Fe3Al4 intermetallic (I4/mmm, No. 139)
functional: PBEsol+DMFT
largest lasting moment of a d shell in the paramagnet: 1.109 μB
largest instantaneous moment of a d shell: 1.979 μB

A15 Mo3Ir, La-on-Mo substitution (La_Mo), 1 in 24
functional: PBEsol+DMFT
largest lasting moment of a d shell in the paramagnet: 0.152 μB
largest instantaneous moment of a d shell: 1.784 μB

zirconium vanadium telluride ZrV2Te6 (C2/m, No. 12), sheet, 1 layer
functional: PBEsol+DMFT
largest lasting moment of a d shell in the paramagnet: 1.433 μB
largest instantaneous moment of a d shell: 2.262 μB
mass enhancement of the quasiparticles: 2.440

manganese germanide Mn2Ge (P63/mmc, No. 194), (10-10) face, 3.6 Å film
functional: PBEsol+DMFT
largest lasting moment of a d shell in the paramagnet: 3.468 μB
largest instantaneous moment of a d shell: 3.631 μB

CoMg3In intermetallic (P4/mmm, No. 123)
functional: PBEsol+DMFT
largest lasting moment of a d shell in the paramagnet: 0.208 μB
largest instantaneous moment of a d shell: 1.231 μB
mass enhancement of the quasiparticles: 1.325

ruthenium oxide Ru2O5 (C2/m, No. 12), (100) face, 7.7 Å film
functional: PBEsol+DMFT
largest lasting moment of a d shell in the paramagnet: 0.283 μB
largest instantaneous moment of a d shell: 1.706 μB
mass enhancement of the quasiparticles: 1.273

Ru4Ir5Co3 (P3m1), Cu substituting for Ru (site 1 of 4), 25% Cu
functional: PBEsol+DMFT
largest lasting moment of a d shell in the paramagnet: 0.660 μB
largest instantaneous moment of a d shell: 1.633 μB

LaRuRhSiP (C2)
functional: PBEsol+DMFT
largest lasting moment of a d shell in the paramagnet: 0.055 μB
largest instantaneous moment of a d shell: 1.449 μB
mass enhancement of the quasiparticles: 1.060